- Rb4OBr2 (space group I4/mmm, #139), (001) facet, film thickness 8.5 Å: WC electron affinity 1.52 eV
- Al2AgPtTi2 (space group P-6m2, #187), (11-20) facet, film thickness 6.6 Å: r2SCAN mean distance to the nearest neighbour 2.606 Å, distance between the film's outermost nuclei 4.761 Å, shortest distance between two atoms 2.428 Å
- ZnNaSeH (space group R-3m, #166): HSE06 calculated widest gap near the Fermi level 3.300 eV, calculated gap between filled and empty levels 3.300 eV
- Ca5SrSe6 (space group C2/m, #12): PBEsol energy of formation -2.05 eV/atom
- ordered Ag3In0.25Al0.75 (space group P4/mmm, #123), V_Ag (q = 0) center (site 4 of 5), simulation box of 32 atoms: r2SCAN mean outward shift of the defect site's first shell of neighbours -0.036 Å, largest shift of a host atom 0.139 Å
- GaMgAs (space group C2, #5): PBEsol volume 22.4 Å³/atom
- ThFeH6 (space group R-3m), neutral Fe-on-Th antisite, 32-atom cell: r2SCAN net spin moment of the cell 3.998 μB, largest spin moment on one atom 3.371 μB
- Ni4Ru (space group Immm, #71), (001) facet, film thickness 6.2 Å: PBEsol surface energy 2.55 J/m2
- zircon gadolinium vanadate, (100) facet, film thickness 7.2 Å: HSE12s calculated band gap 4.88 eV
- CoTa4P (space group P4/mcc, #124): optB88-vdW density of states within about 0.4 eV of the Fermi level 0.735 states/eV per atom
- MgZn2O3, (10-10) film, about 10 Å thick ({211} on the underlying cubic axes), with Sn for the outermost Zn: r2SCAN electron affinity 4.21 eV
- SnGe3Si10 (space group Cm, #8), Sn_Ge (q = 0) center (site 2 of 3), 28-atom simulation cell, with respect to the elemental phases: PBEsol defect formation energy 0.35 eV
- ordered Ge0.75Si0.25O2 (space group C2, #5), O_i (q = 0) center, simulation box of 24 atoms: optB86b-vdW calculated widest gap near the Fermi level 3.010 eV, calculated gap between filled and empty levels 3.010 eV
- CaLa2ThN4 (space group I4/mmm), (100) surface, 5.1 Å film: HSEsol ionization energy 3.09 eV
- WNb2TaS8 (space group R3m, #160), Br_S center (site 5 of 8), 1 out of 24: rVV10 substitution energy -0.09 eV
- Cd9Se3Te5S (space group P3, #143), two solute atoms far from each other: Stillinger-Weber (force field) interaction energy of the pair (negative for attraction) -0.022 eV
- Al5NiCo2 (space group I4mm, #107), (100) facet, film thickness 5.9 Å: HSE12 density of states within about 0.2 eV of the Fermi level 0.353 states/eV per atom
- ordered CdTe0.25Se0.75 (space group P-43m, #215): r2SCAN density 5.555 g/cm³, mean distance to the nearest neighbour 2.689 Å, lattice constant a 6.244 Å, mean distance from Se to its 4 nearest neighbours 2.674 Å, mean distance from Te to its 4 nearest neighbours 2.797 Å
- Al3CoRhRu (space group P3m1, #156), (11-20) facet, film thickness 8.3 Å: r2SCAN+rVV10 (remark: doubtful: it includes the strain energy of another functional's geometry) surface energy 2.74 J/m2
- TaCuAgLiTe4 (space group P222, #16): r2SCAN mean electron mass 1.04 m_e
- InLa3Ge (space group Fmmm, #69): LDA volume 28.4 Å³/atom
- Cu3La2Si (space group P6_3/mmc, #194), (10-10) facet, film thickness 9.5 Å: PBEsol density of states within about 0.2 eV of the Fermi level 0.608 states/eV per atom
- Ba4SrZn5 (space group P4/mmm), (101) surface, 11.6 Å film: HSE06 (remark: doubtful) density of states within about 0.2 eV of the Fermi level 0.709 states/eV per atom
- L21 AlFeCo2, W_Co center, 1 out of 16: HSE06 (remark: doubtful: it includes the strain energy of another functional's geometry) substitution energy 2.67 eV
- Ru2Ti3 (space group P4/mmm, #123), (110) facet, film thickness 6.5 Å: r2SCAN+D3(BJ)-ATM work function 4.47 eV
- FeSbSe (space group P2_1/c, #14), (001) facet, film thickness 11.3 Å: r2SCAN (remark: doubtful) work function 4.51 eV
- ordered Sc0.875Ga0.125N (space group C2/m, #12), V_Sc (q = 0) center (site 4 of 4), 32-atom simulation cell, with respect to the elemental phases: r2SCAN+rVV10 (remark: doubtful: it includes the strain energy of another functional's geometry) defect formation energy 10.07 eV
- W4C3 (space group R-3m), neutral C interstitial, 28-atom cell, C-rich: r2SCAN defect formation energy 0.14 eV
- Sn2Pb3SeTe4 (space group Cm, #8), V_Pb (q = 0) center (site 2 of 3), 30-atom simulation cell, with respect to the elemental phases: r2SCAN defect formation energy 1.56 eV
- Ga4ZnPt3Y2 (space group C222, #21), Ni_Pt center (4-fold site), 1 out of 9: PBEsol density of states within about 0.4 eV of the Fermi level 0.493 states/eV per atom
- NiZnAs (space group P4/nmm), (001) surface, 11.0 Å film: r2SCAN mean distance to the nearest neighbour 2.471 Å, distance between the film's outermost nuclei 8.703 Å, shortest distance between two atoms 2.445 Å
- RuLaMg (space group P31m, #157), V_La (q = 0) center, 27-atom simulation cell, with respect to the elemental phases: r2SCAN+D3(BJ)-ATM defect formation energy 3.75 eV